DFT results

## adsorbate-free Cu(111), Sb atom (bonded to 3 Cu of the surface) of reacted SbBr3 (split into Sb (on Cu) and 3 × Br (on Cu)), adsorption density 1.14 nm⁻²
r²SCAN ΔSCF on r²SCAN+rVV10 geometries results
remark: its lab check passed, but had no case like this; its calibration, in a metal, may not carry over; other products may be lower
Sb 3d5/2 BE (vs. EF, one-point calibration to experiment): 526.92 eV